| compound | system | method | remark | ΔE vs. wurtzite (B4) [meV per formula unit] |
|---|---|---|---|---|
| (Li, Si) co-doped layered hexagonal GaN with 8.33% Li and 16.7% Si on the cation sites, layers held flat | fully relaxed Ga36Si8Li4N48 supercell, one special quasi-random structure | PBEsol | not checked against measurements | 443.3 |